Task: estimate the HSE06 hybrid DFT result for a Re-on-Si substitution in beta-silicon nitride [P6$_{3}$/m] (net spin 1 μB at charge +2 and 2 μB at charge +1) (remark: such energies were too low in their lab check).
Answer: vertical optical emission energy, conduction band to defect, charge +2 before capture 4.19 eV, Franck-Condon photoionization energy for electron release from charge +1 5.77 eV and vertical valence-band-to-defect transition energy, initial charge +2 1.58 eV

Q: What does r2SCAN ΔSCF on HSE06 geometries give for a Si atom (bonded to 1 H at 1.48 Å, 1 O at 1.66 Å and 2 Si at 2.31 to 2.33 Å; 0.6 Å into the Si from the Si/SiO2 interface at the channel's upper face) in a stack of HfO2/SiO2 on Si(001) (remark: atoms' shifts narrowly missed their lab check; one small model of the interface; the frozen core made Si's shifts 12% too large in test molecules)?
A: The Si 2p binding energy shift relative to the average inside the Si layer is 1.00 eV.

Task: estimate the r2SCAN-D4//ωB97X-D3(BJ) result for the electron-induced loss of a singly charged sulfur cation from gas-phase CrS$_{2}$ leaving neutral CrS and 2 free electrons (remark: not checked against measurements).
Answer: thermochemical threshold at 0 K 14.13 eV

Task: estimate the optB88-vdW//r2SCAN+rVV10 result for the reaction [C4H7O]* + Hf(NEtMe)4 → NEtMe* + [C4H7O]Hf(NEtMe)3* (Hf(NEtMe)4 = tetrakis(ethylmethylamido)hafnium) at a full inhibitor layer of butanal (bound by butanal → C4H7O* + ½ H2; 4.0 per nm²) on clean W(110) (1.48 nm² cell) (remark: not checked against measurements; the top may be a constrained point on the way into the layer).
Answer: E$_{TS}$ − E(separated reactants) 3.17 eV

Task: estimate the HSE06 hybrid DFT result for Be-Si co-doped wurtzite AlN with 25% Be and 25% Si on the cation sites (stress-free, one quasi-random Al24Be12Si12N48 cell) (remark: not checked against measurements).
Answer: unit-cell edge length a 2.999 Å and unit-cell edge c 4.818 Å

Task: estimate the r2SCAN+rVV10 on r2SCAN geometries result for decohesion between adjacent (01$\bar{1}$2) planes in hexagonal silicon carbide [P6$_{3}$mc] (4H polytype, a cut that shares one atomic plane's atoms between the two sides, with C outermost on both sides) (remark: not checked against measurements; this cut was chosen for its relaxed work, and a flat one may break fewer bonds).
Answer: maximum traction under rigid separation (estimated at the r2SCAN peak-traction opening) 77.5 GPa

Task: estimate the ωB97X-D3(BJ) result for gaseous Mg(NMe2)2⁺ (doublet, cation of: bis(dimethylamido)magnesium).
Answer: Hirshfeld partial charge on magnesium 0.83 e, least positive Hirshfeld partial charge on a dimethylamido (NMe2) ligand -0.25 e, maximum Hirshfeld charge among the dimethylamido ligands 0.41 e, Hirshfeld atomic spin population of magnesium 0.03, lowest Hirshfeld group spin population among the N(CH3)2 ligands 0.00 and highest Hirshfeld spin population of any NMe2 group 0.97

Q: What does PBEsol ΔSCF on r2SCAN+rVV10 geometries give for a C atom (bonded to 3 H and C; one of 3 alike) of intact adsorbed GaEt3 on bare NiAl(110) (coverage 1.08 per nm²) (remark: its lab check passed, but had no case like this; at best metastable, as a reacted form is lower)?
A: The C 1s core-level binding energy (CLBE, Fermi-level reference, aligned to one measured peak) is 284.29 eV.

Task: estimate the r2SCAN-D4//ωB97X-D3(BJ) result for the gas-phase dipolar dissociation e⁻ + CdBr → Cd⁺ + Br⁻ + e⁻ (remark: not checked against measurements).
Answer: thermochemical threshold at 0 K 7.24 eV

Task: estimate the HSE06 on r2SCAN geometries result for a Zn atom (bonded to 4 O at 1.88 to 2.08 Å) in a-InGaZnO (In:Ga:Zn = 1:1:4) (defect-free, quenched sample 4) (remark: such values missed their lab check; a learned potential made the glass).
Answer: C_Q (e²qQ/h) of ⁶⁷Zn 32.9 MHz

Task: estimate the r2SCAN+rVV10//rev-vdW-DF2 result for H–Si bond cleavage in adsorbed SiH, leaving H* and Si*, on tetragonal WSi$_{2}$(112) with Si termination (remark: not checked against measurements).
Answer: reaction energy for separately adsorbed reactants and products -0.38 eV

Task: estimate the ωB97M-V//r2SCAN+rVV10 result for the reaction O-H* + Ru(EtCp)(dmpd) → O-Ru(EtCp)* + Hdmpd (Ru(EtCp)(dmpd) = (2,4-dimethylpentadienyl)(ethylcyclopentadienyl)ruthenium) at a full inhibitor layer of butylphosphonic acid (bound by BuPO3H2 + OH* → PC4H10O3* + H2O; 0.7 per nm²) on SiOCH, modeled as methylated amorphous SiO$_{2}$ with 2.8 Si-CH$_{3}$ and 1.4 OH per nm² (1.45 nm² cell) (remark: not checked against measurements; one patch of a glass that a learned potential made; the slab may have a lower form).
Answer: final-state energy with products adsorbed, relative to reactants at infinite separation 0.48 eV and reaction energy including product desorption, relative to the separated reactants 1.58 eV

Q: What does r2SCAN+rVV10 give for the reaction O-H* + MoCl5 → O-MoCl4* + HCl at a full inhibitor layer of butanoic acid (bound by nPrCOOH + OH* → C4H7O2* + H2O; 4.5 per nm²), less one molecule per cell, on a-Al$_{2}$O$_{3}$ (7.2 OH/nm²) (1.11 nm² cell) (remark: an unconfirmed saddle; one patch of a glass that a learned potential made; the reference layer relaxed to a lower form; the slab has a lower form)?
A: The Bader partial charge on the reacting O atom in the transition-state structure is -1.07 e, the Bader partial charge on the reacting H atom in the transition-state structure is 0.52 e, the Bader partial charge on the reacting Mo atom in the transition-state structure is 2.20 e and the Bader partial charge on the reacting Cl atom in the transition-state structure is -0.50 e.

Task: estimate the r2SCAN+rVV10 result for anatase TiO$_{2}$ with 3 Ti replaced by Te in a supercell of 8 formula units (one quasi-random cell, stress-free, space group P1, the ideal anatase cell's axes a ≤ b) (remark: not checked against measurements; the anatase cell is partly reconstructed; includes local shifts around the defects).
Answer: mean polar displacement Δ_Ti along a 0.042 Å, average polar shift of Ti in the b direction 0.014 Å and mean polar displacement Δ_Ti along c 0.018 Å

Task: estimate the r2SCAN+rVV10 result for w-GaN:Er with Er at 33.3% of cation sites (stress-free, one quasi-random Ga32Er16N48 cell) (remark: this method missed its lab check).
Answer: ε∞ (E ⊥ c) 5.95 and ε$_{∞}$ parallel to c 6.04

Task: estimate the DFT (PBEsol) result for the band of the antisymmetric N-H stretch of weakly hydrogen-bonded NH2 bonded to Al (4 modes per cell) at the reacting site after the step N-H* + MoO2Cl2 → N-MoO2Cl* + HCl on NH$_{2}$/H-terminated AlN(10$\bar{1}$0) (one NH$_{2}$ on each surface Al, one H on each surface N) (0.9 nm² cell) (remark: the product may have lower forms).
Answer: ⟨d⟩ of the stretching bonds 1.026 Å

Task: estimate the ωB97X-D3(BJ) result for the transition state of the gas-phase protolysis Ru(dmpd)2 + HCl → Ru(dmpd)Cl + Hdmpd (singlet path, step 1 of 2; Hdmpd: 2,4-dimethyl-1,3-pentadiene, dmpd: 2,4-dimethylpentadienyl).
Answer: length of the Ru–C bond that is cleaved in the reaction 2.14 Å, Mayer bond index of the Ru-C bond that the reaction cleaves 2.56, length of the H–Cl bond that is cleaved in the reaction 1.75 Å, Mayer bond index of the H-Cl bond that the reaction cleaves 0.41, separation of the ruthenium and chlorine atoms between which the reaction forms a bond 3.53 Å and Mayer bond order of the new Ru–Cl bond made by the reaction 0.10

Task: estimate the PBE0-D4//rev-vdW-DF2 result for solid Cu(C4H2Cl6N3)2 (C4H2Cl6N3 has SMILES N=C(N=C([NH-])C(Cl)(Cl)Cl)C(Cl)(Cl)Cl) (molecular crystal, space group P-1, 1 formula unit per primitive cell) (remark: the same calculation in rev-vdW-DF2 missed its lab check on differences between like compounds).
Answer: vibrationless sublimation energy Δ$_{sub}$E at 0 K 163.9 kJ/mol, ΔH$_{subl}$ at T = 298 K 159.6 kJ/mol and D4 contribution to ΔE$_{sub}$ (static) 193.2 kJ/mol

Task: estimate the r2SCAN+rVV10 result for Ir(111) with Ta in a quarter of its top layer (remark: the added element's arrangement is assumed).
Answer: d-band center of surface-layer Ir relative to the Fermi level -2.24 eV and d-band center of surface-layer Ta relative to the Fermi level 0.30 eV

Q: What does DFT (PBEsol) give for cubic Nb$_{3}$Al$_{2}$C [P4$_{1}$32] (r2SCAN structure)?
A: The Fermi velocity averaged over the Fermi surface is 2.87 ×10⁵ m/s.

Q: What does PBE0-D3(BJ)//ωB97X-D3(BJ) give for gaseous Ir(C2H4)2 (name: bis(ethylene)iridium) (remark: not checked against measurements)?
A: The VIE is 7.41 eV, the adiabatic EA is 0.79 eV and the anion VDE is 1.20 eV.

Task: estimate the r2SCAN meta-GGA result for interstitial Ti (Ti$_{i}$) diffusion in m-hafnium oxide (path: the lowest for long-range travel along one line, charge +2) (remark: a change of spin could lower the barrier; not checked against measurements).
Answer: lowest principal value of the migration dipole tensor, P$_{saddle}$ − ⟨P$_{ground}$⟩ with the ground state averaged over its orientations (positive when it dilates the lattice) -0.8 eV, second-largest eigenvalue of the migration dipole tensor P$_{sad}$ − ⟨P$_{gs}$⟩, ground state averaged over its orientations, positive sign for dilation 13.6 eV and largest principal value of the saddle-point elastic dipole tensor relative to the orientationally averaged ground-state dipole tensor (positive for lattice expansion) 26.7 eV

Task: estimate the harmonic transition-state theory on rev-vdW-DF2 result for the reaction Mo((CH3)3CN)* → Mo(CH3C(CH2)(CH3)N)* + H* on Si-terminated tetragonal MoSi2(112) (remark: this method missed its lab check on barriers; the barrier may be too low, as DFT didn't follow the whole path).
Answer: log10 of the forward rate constant in s⁻¹ at 200 °C 2.8, log10 of the forward rate constant in s⁻¹ at 300 °C 4.5, log10 of the forward rate constant in s⁻¹ at 400 °C 5.7 and log10 of the reverse rate constant in s⁻¹ at 300 °C, per site at unit coverages 3.5

Q: What does DD-r2SCAN give for the complex formed by an O interstitial and an O interstitial in cubic indium oxide (in its lowest form at each charge) (remark: not checked against measurements)?
A: The lowest principal value of the force dipole tensor at defect charge q = 0 (positive when it dilates the crystal) is 12.8 eV, the middle principal value of the elastic dipole tensor P$_{ij}$ at q = 0 (positive = expands the crystal) is 19.3 eV and the highest principal component of the elastic dipole tensor, P$_{max}$ (charge state 0, positive for expansion of the host) is 23.0 eV.

Task: estimate the DFT (PBEsol) result for H migration by the interstitial mechanism in cubic Sc2O3 [Ia-3] (path: the lowest for long-range travel, charge +1) (remark: not checked against measurements).
Answer: lowest principal value of the migration dipole tensor, P$_{saddle}$ − ⟨P$_{ground}$⟩ with the ground state averaged over its orientations (positive when it dilates the lattice) -1.4 eV, second-largest eigenvalue of the migration dipole tensor P$_{sad}$ − ⟨P$_{gs}$⟩, ground state averaged over its orientations, positive sign for dilation 0.1 eV and largest principal value of the saddle-point elastic dipole tensor relative to the orientationally averaged ground-state dipole tensor (positive for lattice expansion) 4.4 eV

Q: What does r2SCAN meta-GGA give for a Se-on-O substitution in wurtzite zinc oxide (charge +2)?
A: The Bader atomic charge at a single Zn site (distance to defect centre: 5.0 Å) is 1.23 e.

Q: What does HSE06 on r2SCAN geometries give for an O atom (bonded to 1 In, 1 Ga and 2 Zn; 2.91 Å from the defect) at an O vacancy holding two H (charge 0; as two H on metals; the missing O was bonded to 2 In and 1 Zn; nearest metals In at 2.1 Å, In at 2.5 Å, Zn at 2.5 Å, Zn at 2.6 Å and Zn at 3.7 Å) in a-InGaZnO$_{4}$ (low density, 4.75 g/cc) (remark: such values missed their lab check; a learned potential made the glass)?
A: The ¹⁷O NMR quadrupolar coupling parameter C_Q is 3.12 MHz.

Task: estimate the transition-state theory on optB88-vdW//r2SCAN+rVV10 result for the reaction [C2H5O]* + Hf(NMe2)4 → NMe2* + [C2H5O]Hf(NMe2)3 (Hf(NMe2)4 = tetrakis(dimethylamido)hafnium) at a full inhibitor layer of ethanol (bound by EtOH → C2H5O* + ½ H2; 5.9 per nm²), less one molecule per cell, on clean Mo(110) (1.54 nm² cell, gas at 10 Pa) (remark: not checked against measurements; from a constrained structure, not a true saddle; the reference layer relaxed to a lower form; the top may be a constrained point on the way into the layer; with estimated vibrations).
Answer: log10[k(250 °C)/s⁻¹] for the adsorbed precursor state reacting -15.4

Q: What does ωB97X-D3(BJ) give for gaseous ZnPh2⁺ (doublet, cation of: diphenylzinc)?
A: The min. Zn-C distance (centre to ligand) is 1.908 Å, the longest centre–ligand distance r$_{max}$(Zn–C) is 2.029 Å and the ∠C–Zn–C is 179 degrees.

Q: What does PBEsol (partly with r2SCAN force constants) + T-matrix and Boltzmann transport give for a Cr-on-B substitution in c-boron arsenide (neutral, 3 unpaired electrons, 1e20 defects/cm³) (remark: the same calculation in r2SCAN missed its lab check; leaves out scattering by the defect's spin or reorientation; from a small supercell, whose images affect the defect strongly; rough, as an atom is too loosely held to be harmonic)?
A: The lattice thermal conductivity (LTC) at T = 200 K is 61.1 W/(m K), the lattice thermal conductivity (LTC) at T = 400 K is 59.6 W/(m K) and the lattice thermal conductivity (LTC) at T = 600 K is 54.2 W/(m K).

Task: estimate the ωB97M-V without VV10//ωB97X-D3(BJ) result for gaseous Fe(CO)4(NH3) (name: amminetetracarbonyliron).
Answer: μ 4.88 D

Q: What does scalar-relativistic PBE0 give for the Ar–Br pair (neutral atoms, isolated) (lowest electronic state found, head-on collision, by centre-of-mass energy) (remark: not checked against measurements)?
A: The closest-approach distance at 1000 eV is 0.532 Å and the closest-approach distance at 3000 eV is 0.3577 Å.